rutile (titanium dioxide), +2% uniaxial deformation along [100], cell otherwise fixed / rigid-ion Morse (force field) / strain energy Es 4.370 meV per atom / uniaxial stress (tension positive) 6.549 GPa
rhombohedral ordered Ga₀.₅Al₀.₅P (space group R3m), +3% equibiaxial strain in (0001) / DFT-PBEsol / strain energy Es 20.29 meV per atom / ⟨σ∥⟩ (tension positive) 5.188 GPa
WSSe, ultrathin sheet, ε_biax = +0.75% in plane / Stillinger-Weber (force field) / strain energy Es 1.585 meV per atom / mean normal membrane stress (tension positive) 1.110 N/m
rhombohedral TiNbC₂ (space group R3̄m), +3.6% [11̄00]/[112̄0] shear strain / PET-OMAD-S (machine-learned potential) / strain energy Es 6.463 meV per atom / shear stress 5.649 GPa
trigonal ordered In₀.₅Al₀.₅N (space group P3m1), ε_[0001] = -4.5%, uniaxial / PET-OMat-S (machine-learned potential) / strain energy Es 23.08 meV per atom / uniaxial stress (tension positive) -11.69 GPa
rhombohedral ordered Hf₀.₆Ti₀.₄N (space group R3̄m), -2.4% equibiaxial strain in (0001) / MACE-MPA-0 (machine-learned potential) / strain energy Es 18.70 meV per atom / ⟨σ∥⟩ (tension positive) -11.72 GPa
hexagonal YAuO₂ (space group P6₃/mmc), +1.5% equibiaxial strain in (0001) / DFT-PBE / strain energy Es 3.541 meV per atom / ⟨σ∥⟩ (tension positive) 2.395 GPa
rhombohedral ordered Sr₂Hg₀.₅Cd₀.₅Ge (space group R3̄m), -3% equibiaxial strain in (112̄0) / DFT-PBE / strain energy Es 13.09 meV per atom / ⟨σ∥⟩ (tension positive) -2.402 GPa
hexagonal Ge₂Bi₂Te₅, -1.5% biaxial (0001) strain at constant perpendicular cell length / rev-vdW-DF2 / strain energy Es 4.556 meV per atom / ⟨σ∥⟩ (tension positive) -1.555 GPa
monoclinic Na₃Pb₂ (space group C2/m), +4.5% [001]/[010] shear strain / DFT (LDA) / strain energy Es 2.133 meV per atom / shear stress 0.508 GPa
GaBS2 (space group P-6m2), +2.4% biaxial strain in the (0001) plane, other dimensions held / DFT (LDA) / strain energy Es 12.15 meV per atom / ⟨σ∥⟩ (tension positive) 5.059 GPa
tetragonal molybdenum digermanide, -0.5% equibiaxial strain in (001) / PET-OMat-S (machine-learned potential) / strain energy Es 0.870 meV per atom / ⟨σ∥⟩ (tension positive) -1.820 GPa
Ba2SrTi3O9 (space group P3m1), -0.75% biaxial strain in the (001) plane / DFT-PBE / strain energy Es 0.686 meV per atom / ⟨σ∥⟩ (tension positive) -1.384 GPa
SnGeSi2O8 (space group Immm), +2% uniaxial strain along [100] / rigid-ion Morse (force field) / strain energy Es 3.925 meV per atom / uniaxial stress (tension positive) 6.478 GPa
Ba2SnTiO6 (space group Fm-3m), +2% biaxial strain in the (001) plane / PET-OMat-S+D3(BJ) (machine-learned potential) / strain energy Es 9.329 meV per atom / ⟨σ∥⟩ (tension positive) 5.326 GPa
rhombohedral Bi₂RuFeO₆ (space group R3), +1% equibiaxial strain in (0001) / PET-OMat-S (machine-learned potential) / strain energy Es 1.782 meV per atom / ⟨σ∥⟩ (tension positive) 2.150 GPa